Simulation summary

r²SCAN ΔSCF run on a-InGaZnO₄ (low density, 4.75 g/cc), nearest metal to an H on metal at an O vacancy holding one H (charge -1; with two electrons trapped on metals) (remark: not checked against measurements; a learned potential made the glass; most sites may ionize in a larger cell; some sites include a lasting rearrangement of the glass; most sites are probably less stable than at charge +1) finished: 1σ spread of the Ga 2p core-level binding-energy shift over 16 sites where that atom is Ga = 0.27 eV